DFT results

Formula & Symmetry & System & Method & Remark & Result \\
\hline
GaCuI4 & C2/m, monoclinic & freestanding sheet, thickness of 3 layers & PBE+D3(BJ) & - & average nearest-neighbour interatomic distance 2.771 Å; height difference Δz between the highest and lowest atoms 16.83 Å; average spacing between neighboring layers 6.658 Å \\
Al2Ga4N5P & P3m1, trigonal & substitutional Zn impurity at the Al site (next to 4 N), sublattice concentration 1/8 & DFT-r2SCAN & - & ΔE_sub 2.06 eV \\
Fe3Mn & R-3m, rhombohedral & - & DFT-PBE & - & density of electronic states g(E) within roughly 0.4 eV on either side of the Fermi level 1.168 states/eV per atom; degree of spin polarisation around E_F 44.07 %; maximum local spin moment 2.037 μB \\
Sn2GeS2Se4 & Cm, monoclinic & freestanding sheet, 1 monolayer & DFT (LDA) & doubtful & ionization potential 5.78 eV \\